DFT results

Pb4HfSnSb2O13 (#8) was studied in LDA (remark: doubtful: it includes the strain energy of another functional's geometry), where its energy of mixing from Pb4Hf2Sb2O13 and Pb4Sn2Sb2O13 in the Imm2 structure equals 1.090 meV/atom.